DFT results

Q: What does r²SCAN+D4 give for Nb2I6Cl (P-1, No. 2)?
A: The density is 5.30 g/cm³ and the energy above competing phases is 39 meV/atom.

Q: What does r2SCAN give for Zr3CdAl3 (P-6m2, No. 187)?
A: The density is 5.68 g/cm³, the energy above competing phases is 141 meV/atom, the cohesive energy is 4.46 eV/atom and the states at Fermi level is 0.63 per eV per atom.